DFT results

monoclinic KLaPdO3 in C2/m, no. 12, hole carriers by r2SCAN+SOC (remark: The undoped crystal's own electrons and holes change the coefficient by 10 μV/K or more up to 10¹⁹ per cm³ at 600 K and up to 10²⁰ at 900 K, and the second set's often at heavier doping and lower temperature too. Those values, of which some even have their sign reversed, hang on the gap, and on giving electrons and holes the same relaxation time. r2SCAN usually makes a gap too narrow. HSE06 gives these bands a gap of 2.19 eV) → thermopower S with 1e+18 carriers/cm³ at 900 K -348 μV K⁻¹, thermopower S with 1e+19 carriers/cm³ at 900 K -189 μV K⁻¹, thermopower S with 1e+20 carriers/cm³ at 900 K 365 μV K⁻¹, thermopower S with 1e+21 carriers/cm³ at 900 K 215 μV K⁻¹
orthorhombic WMoSe4 in Cmm2, no. 35, negative charge carriers (e⁻) by HSE06+SOC → thermopower S with 1e+18 carriers/cm³ at 900 K -732 μV K⁻¹, thermopower S with 1e+19 carriers/cm³ at 900 K -534 μV K⁻¹, thermopower S with 1e+20 carriers/cm³ at 900 K -340 μV K⁻¹, thermopower S with 1e+21 carriers/cm³ at 900 K -166 μV K⁻¹